| compound | space group | functional | remark | heat of formation [eV per atom] |
|---|---|---|---|---|
| C10H18Br2N4Te2Sn | #2 | HSE06+D3(BJ) | doubtful: it includes the strain energy of another functional's geometry | -0.14 |
| SrLa2PbO6 | R-3 | HSE06 | - | -2.61 |
| InHg2RbTe4 | #23 | PBEsol | - | -0.38 |
| Sn2HgNa6 | #12 | BLYP | doubtful: it includes the strain energy of another functional's geometry | -0.21 |
| Pb4Au3CuEu2 | #21 | r2SCAN | doubtful: it includes the strain energy of another functional's geometry | -0.31 |
| VTiTaSi3 | Imm2 | PET-OMat-S (machine-learned potential) | - | -0.17 |
| half-Heusler NiTiGe | #216 | SevenNet-l3i5 (machine-learned potential) | - | -0.71 |
| AlPd3 | #221 | r2SCAN | - | -0.61 |
| RbAgHgTe2 | I-4m2 | PET-OMAD-S (machine-learned potential) | - | -0.41 |
| GeSi4C4Sn | #8 | PET-MAD-S 1.6 (machine-learned potential) | - | 0.20 |
| Pt2Nb2VS10 | #164 | r2SCAN+D3(BJ) | - | -0.89 |
| AgCaCl6 | #166 | HSE06 | doubtful: it includes the strain energy of another functional's geometry | -0.86 |
| C8H7BrO2 | #2 | rVV10 | - | -0.32 |
| Y4Ru4Ga | C2/m | HSE06 | - | -0.47 |
| TiLiNaF6 | #149 | r2SCAN | - | -3.49 |
| WNbZr2N4 | #12 | PBEsol | - | -1.31 |